Calculated properties

Within RPBE//rev-vdW-DF2, the reaction of adsorbed Al(CH₃CH(CH₂)CH₃)2 with adsorbed TiI₄ to form adsorbed Al(CH₃CH(CH₂)CH₃)2I and TiI₃ on the Al-terminated (110) surface of γ-TiAl (remark: this method puts whole depositions too far uphill; may include the slab's own magnetism; an adsorbed state has a lower form, perhaps behind a barrier) is found to have a ΔE_rxn (species adsorbed separately) of -0.91 eV.
Within DFT-r2SCAN, an In atom (bonded to 5 O and 1 H; to 5 O without the defect; 1.91 Å from the defect) at interstitial H (charge -1; as H on metal; nearest metals Zn at 1.7 Å, In at 1.9 Å, Zn at 3.2 Å, Ga at 3.3 Å and Ga at 3.3 Å) in amorphous multicomponent oxide with In, Ga and Zn cations in a mole ratio of 1:1:2 (remark: not checked against measurements; a learned potential made the glass; usually not the lowest form at this charge; without the cell's charged background, about 0.2 eV higher per unit of positive charge; with the core hole its sign may differ) is found to have a ΔE_B(In 1s, initial state) with respect to the pristine-film In average of 0.13 eV and an initial-state indium 1s core-electron binding energy minus that of the same atom without the defect of -0.17 eV.
Within RPBE, an adsorbed Al atom on the mixed Al/Cu termination of C2/m CuAl(100) (ideally cleaved surface, lowest-energy termination, cell angle β = 125°) (remark: the same calculation in r2SCAN missed its lab check on pure metals' adatoms; this ideal face wouldn't be stable in equilibrium) is found to have an E_m∥, migration barrier in the [0-10] direction of 0.21 eV and a ΔE_f + ΔE_m for diffusive transport along [0-10], stoichiometric crystal at 300 °C of 0.59 eV.
Within rev-vdW-DF2//r²SCAN+rVV10, the etch step (*C)3Si(OH) + H2O(g) → (*C)2Si(OH)2 + *CH (H2O breaking the Si-C back bond) on (0001) face of 4H-SiC with every outermost silicon atom terminated by a single OH (0.98 nm² supercell) (remark: not checked against measurements; on the hexagonally stacked one of this polytype's two terraces) is found to have a reactant adsorption energy (negative if bound) of -0.44 eV, a product energy relative to the separated reactants of 1.90 eV and a net energy change from non-interacting reactants to product at the preferred site among those tested of 1.77 eV.
Within CCSD(T)//ωB97X-D3(BJ), the dissociation of SiH₃ into SiH₂ and H in the gas phase (remark: not checked against measurements) is found to have a bond dissociation energy D_0 of 2.93 eV.
the gas-phase reaction B(tBu)3 → BH(tBu)2 + Me2C=CH2 was studied in transition-state theory on CCSD(T)//PBE0-D3(BJ) (remark: not checked against measurements), where its log10(k∞/s⁻¹) at 200 °C equals -1.4, its log10(k∞/s⁻¹) at 300 °C equals 1.2 and its log10(k∞/s⁻¹) at 400 °C equals 3.0.
polar orthorhombic (space group No. 29) Hf₀.₅Zr₀.₅O₂ co-substituted with La (3.12% of cation sites) and Sc (3.12% of cation sites) plus compensating O-site vacancies (1.56% of O sites) (stress-free, one Hf₁₅Zr₁₅LaScO₆₃ SQS, monodomain, 1 = long axis, 3 = polarization direction with fluorite as the nonpolar reference) was studied in DFT-PBEsol (remark: not checked against measurements), where its e33 equals -1.43 C/m², its e31 equals -1.38 C/m², its e32 equals -1.67 C/m², its e15 equals -0.22 C/m² and its e24 equals 0.65 C/m².
CCC(ads) → C2(ads) + C(ads) on Al-terminated Al₃Ti(110) was studied in RPBE//rev-vdW-DF2 (remark: the surface itself rearranges; the barrier may be too low, as DFT didn't follow the whole path), where its forward barrier E_a,fwd, referenced to the adsorbed reactant equals 2.60 eV.
Within r²SCAN-D4//ωB97X-D3(BJ), ion-pair production in the gas phase (e + SeOF₃ → SeOF₂⁺ + F⁻ + e) (remark: not checked against measurements) is found to have a thermochemical threshold at 0 K of 9.63 eV.
surface-bound HN(CH₃)₂ on silicon-terminated tetragonal WSi₂(112) was studied in optB88-vdW//rev-vdW-DF2 (remark: the same calculation in rev-vdW-DF2 missed its lab check), where its adsorption energy (negative values indicate binding) equals -1.45 eV and its formation energy relative to CH₄(g), NH₃(g) and H₂(g) equals 0.43 eV.
Within optB88-vdW//rev-vdW-DF2, the reaction HMe-amd* → Me-amd* + H* on Co/Si-terminated CoSi(100) (HMe-amd: N,N'-dimethylacetamidine, Me-amd: N,N'-dimethylacetamidinate) (remark: the same calculation in rev-vdW-DF2 missed its lab check) is found to have a forward barrier E_a,fwd, referenced to the adsorbed reactant of 0.67 eV and an apparent activation energy relative to the gas-phase reactant of -1.24 eV.
Within PBEsol on r²SCAN geometries, [001](110) slip in AlNi (No. 221) (ε_zz = −3% (z ∥ plane normal), enthalpy at the corresponding fixed σ_zz) (remark: not checked against measurements) is found to have an unstable stacking energy, atoms relaxed laterally as well as along the fault normal of 910 mJ/m².
Within r²SCAN-D4//PBE0-D3(BJ), the gas-phase reaction Ag(OEt) → Ag + OEt (remark: not checked against measurements) is found to have a BDE_298 of 170.2 kJ mol⁻¹.
Within r²SCAN-D4/SMD//B3LYP-D4 with no outer waters, the aqueous conversion of [RuF2(OH)3(H2O)]²⁻ (octahedral, doublet) to [RuF2(OH)3]²⁻ (square pyramidal, quartet) (balanced by liquid water) (remark: not checked against measurements) is found to have a change in standard Gibbs free energy at 25 °C of 23.5 kJ mol⁻¹.
Tetrakis(ethylmethylamido)hafnium adsorbed on AlN(0001), with NH2 on three in four of the top Al atoms and NH3 on the rest (1.00 nm² cell) was studied in transition-state theory on r²SCAN+rVV10 (remark: not checked against measurements; crowded by its periodic images; the polar slab has an unscreened field), where its Arrhenius desorption activation energy of the intact molecule at 250 °C equals 0.89 eV, its log10(ν_des / s⁻¹) for desorption of the intact molecule at 250 °C equals 19.9, its log10[k_des,mol (s⁻¹)] at 150 °C equals 9.3, its log10[k_des,mol (s⁻¹)] at 250 °C equals 11.3 and its log10[k_des,mol (s⁻¹)] at 350 °C equals 12.7.
a tetragonal P4mm BaTiO₃(001) ferroelectric capacitor with Cr(001) electrodes under short-circuit boundary conditions (17-cation-layer film, TiO₂ termination, bcc-Cr strained to the film lattice, abrupt monodomain model) was studied in r²SCAN+rVV10 (remark: not checked against measurements), where its second in-plane principal strain ε_2 of the electrode lattice-matched to the film (tension positive) equals -0.6 % and its maximum principal strain of the electrode matched to the film (tensile positive) equals -0.6 %.